- CH3NC on the (110) surface of molybdenum: rev-vdW-DF2 d(C_ads–Mo_surf), shortest 2.02 Å, d(N_ads–Mo_surf), shortest 2.21 Å, longest C–N bond in the adsorbed species 1.48 Å, length of the C–H bond in the adsorbed state 1.10 Å